tungsten molybdenum fluoride (WMoF6) (space group R-3), at 600 K by r2SCAN+U -> frequency below which heat is carried in 100 nm grains (50%) 57 cm-1, frequency below which heat is carried in 100 nm grains (90%) 155 cm-1
MgGa2SiN4 (space group I-42m), at 600 K by r2SCAN meta-GGA -> frequency below which heat is carried (50%) 106 cm-1, frequency below which heat is carried (90%) 212 cm-1
MgRu2O6 (space group P42/mnm) by HSE06 hybrid DFT -> electronic permittivity 9.61, refractive index 3.10, birefringence 0.361, reflectance below the gap 0.262, electronic polarisability 16.9 Å³ per formula unit
CuIn5Te8 (space group P-42m) by r2SCAN+rVV10 -> rms displacement at 298 K (Cu, c) 0.146 Å, rms displacement at 298 K (Cu, perpendicular to c) 0.161 Å, rms displacement at 298 K (In, c) 0.129 Å, rms displacement at 298 K (In, perpendicular to c) 0.129 Å, rms displacement at 298 K (Te, c) 0.121 Å, rms displacement at 298 K (Te, perpendicular to c) 0.129 Å